{"compound": "SnVS3Se", "space_group": "P3m1", "method": "HSE", "max. atomic spin moment ms [μB]": 1.182}
{"compound": "CuCl3", "space_group": "C2/m", "system": "uniaxial strain ∥ [001]: -3.6%", "method": "optB88-vdW", "max. atomic spin moment ms [μB]": 0.653}
{"compound": "GaOsCl6", "space_group": "R-3m", "method": "MVS", "remark": "not the ground state", "max. atomic spin moment ms [μB]": 0.821}
{"compound": "iron(II) diphosphate", "space_group": "C2/m", "method": "r2SCANh", "max. atomic spin moment ms [μB]": 3.723}
{"compound": "NdHI2", "space_group": "P6_3/mmc", "system": "[11-20], [0001] shear strain component = +1.5%", "method": "rVV10", "max. atomic spin moment ms [μB]": 2.897, "E_strain [meV atom⁻¹]": 0.160, "shear component of the stress tensor [GPa]": 0.117}
{"compound": "MgVO3", "space_group": "Cmcm", "system": "-3% uniaxial strain along [001], other dimensions held", "method": "HSE", "max. atomic spin moment ms [μB]": 0.778, "E_strain [meV atom⁻¹]": 10.21, "uniaxial stress (+ tensile, − compressive) [GPa]": -8.029}
{"compound": "V2GaCrO8", "space_group": "C2/m", "method": "PBEsol+SOC", "max. atomic spin moment ms [μB]": 2.709, "maximum absolute local orbital moment [μB]": 0.036}
{"compound": "NiFBr", "space_group": "P21/m", "method": "r²SCAN", "max. atomic spin moment ms [μB]": 1.638}